Calculated properties

Q: What does r2SCAN with spin–orbit coupling give for L10 PdZn (remark: not checked against measurements)?
A: The areal ballistic conductance for transport normal to the (001) plane is 0.919 ×10¹⁵ S/m², the areal ballistic conductance for transport normal to the (100) plane is 0.623 ×10¹⁵ S/m², the areal ballistic conductance for transport normal to the (110) plane is 0.534 ×10¹⁵ S/m², the areal ballistic conductance for transport normal to the (101) plane is 0.698 ×10¹⁵ S/m², the areal ballistic conductance for transport normal to the (111) plane is 0.661 ×10¹⁵ S/m² and the average Sharvin conductance per unit area over all plane orientations is 0.684 ×10¹⁵ S/m².

Task: estimate the r2SCAN with spin–orbit coupling result for the Pd-Tl compound PdTl2 in I4/mcm (crystal structure from r2SCAN).
Answer: areal ballistic conductance for transport normal to the (001) plane 0.431 ×10¹⁵ S/m², areal ballistic conductance for transport normal to the (100) plane 0.482 ×10¹⁵ S/m², areal ballistic conductance for transport normal to the (110) plane 0.465 ×10¹⁵ S/m², areal ballistic conductance for transport normal to the (101) plane 0.444 ×10¹⁵ S/m² and areal ballistic conductance for transport normal to the (111) plane 0.466 ×10¹⁵ S/m²

Q: What does r2SCAN with spin–orbit coupling give for the Sc-Pt compound Sc2Pt in Pnma (r2SCAN cell and atomic positions, with c > a > b)?
A: The areal ballistic conductance for transport normal to the (111) plane is 0.296 ×10¹⁵ S/m².

Q: What does LAK give for the Ca-Au-Cd compound CaAuCd in Pnma (r2SCAN cell and atomic positions, with c > a > b)?
A: The areal ballistic conductance for transport normal to the (001) plane is 0.418 ×10¹⁵ S/m², the areal ballistic conductance for transport normal to the (100) plane is 0.388 ×10¹⁵ S/m², the areal ballistic conductance for transport normal to the (010) plane is 0.457 ×10¹⁵ S/m², the areal ballistic conductance for transport normal to the (110) plane is 0.477 ×10¹⁵ S/m², the areal ballistic conductance for transport normal to the (101) plane is 0.407 ×10¹⁵ S/m² and the areal ballistic conductance for transport normal to the (011) plane is 0.476 ×10¹⁵ S/m².

Q: What does r2SCAN with spin–orbit coupling give for C14 SrMg2 in P63/mmc (r2SCAN structure)?
A: The areal ballistic conductance for transport normal to the (0001) plane is 0.326 ×10¹⁵ S/m², the areal ballistic conductance for transport normal to the (10-10) plane is 0.360 ×10¹⁵ S/m², the areal ballistic conductance for transport normal to the (11-20) plane is 0.376 ×10¹⁵ S/m² and the areal ballistic conductance for transport normal to the (10-11) plane is 0.372 ×10¹⁵ S/m².

Task: estimate the RPBE result for hafnium lead carbide in P63/mmc (remark: not checked against measurements).
Answer: areal ballistic conductance for transport normal to the (0001) plane 0.239 ×10¹⁵ S/m², areal ballistic conductance for transport normal to the (10-10) plane 0.655 ×10¹⁵ S/m², areal ballistic conductance for transport normal to the (11-20) plane 0.659 ×10¹⁵ S/m², areal ballistic conductance for transport normal to the (10-11) plane 0.647 ×10¹⁵ S/m² and average Sharvin conductance per unit area over all plane orientations 0.552 ×10¹⁵ S/m²

Q: What does HSE06 hybrid DFT give for the Sc-Pd compound ScPd in Pm-3m (remark: not checked against measurements)?
A: The areal ballistic conductance for transport normal to the (001) plane is 0.843 ×10¹⁵ S/m², the areal ballistic conductance for transport normal to the (110) plane is 0.965 ×10¹⁵ S/m², the areal ballistic conductance for transport normal to the (111) plane is 1.02 ×10¹⁵ S/m² and the average Sharvin conductance per unit area over all plane orientations is 0.959 ×10¹⁵ S/m².

Task: estimate the DFT (PBEsol) result for the La-Pd-Hg compound LaPdHg in P-62m (crystal structure from r2SCAN).
Answer: areal ballistic conductance for transport normal to the (0001) plane 0.532 ×10¹⁵ S/m², areal ballistic conductance for transport normal to the (10-10) plane 0.362 ×10¹⁵ S/m², areal ballistic conductance for transport normal to the (11-20) plane 0.364 ×10¹⁵ S/m² and areal ballistic conductance for transport normal to the (10-11) plane 0.509 ×10¹⁵ S/m²

Task: estimate the LAK result for D024 TiPd3 in P63/mmc (crystal structure from r2SCAN).
Answer: areal ballistic conductance for transport normal to the (0001) plane 0.272 ×10¹⁵ S/m², areal ballistic conductance for transport normal to the (10-10) plane 0.194 ×10¹⁵ S/m², areal ballistic conductance for transport normal to the (11-20) plane 0.196 ×10¹⁵ S/m² and areal ballistic conductance for transport normal to the (10-11) plane 0.210 ×10¹⁵ S/m²

Q: What does DFT (PBEsol) give for CaAgBi in P63/mmc (r2SCAN structure) (remark: without dispersion, so weakly bound layers or chains may lie too far apart; its Fermi surface is small, so slight doping could change this greatly)?
A: The areal ballistic conductance for transport normal to the (0001) plane is 0.0263 ×10¹⁵ S/m², the areal ballistic conductance for transport normal to the (10-10) plane is 0.0578 ×10¹⁵ S/m², the areal ballistic conductance for transport normal to the (11-20) plane is 0.0590 ×10¹⁵ S/m² and the areal ballistic conductance for transport normal to the (10-11) plane is 0.0531 ×10¹⁵ S/m².

Task: estimate the LAK result for the Li-Rh-Ga compound Li2RhGa in F-43m (crystal structure from r2SCAN).
Answer: areal ballistic conductance for transport normal to the (001) plane 0.819 ×10¹⁵ S/m², areal ballistic conductance for transport normal to the (110) plane 0.775 ×10¹⁵ S/m² and areal ballistic conductance for transport normal to the (111) plane 0.777 ×10¹⁵ S/m²

Q: What does LAK give for FeB-type YNi in Pnma (r2SCAN structure, axes b < c < a)?
A: The areal ballistic conductance for transport normal to the (111) plane is 0.519 ×10¹⁵ S/m².